Calculated properties

1. monoclinic HfZrTi2O8 (hafnium zirconium titanium oxide) in Pm: GGA-PBE distance from hafnium to the closest atom in its first coordination shell 1.932 Å, largest Hf–ligand distance in the first coordination shell 2.143 Å
2. monoclinic HfSnO4 (hafnium tin oxide) in P2/c: GGA-PBE distance from hafnium to the closest atom in its first coordination shell 2.056 Å, largest Hf–ligand distance in the first coordination shell 2.127 Å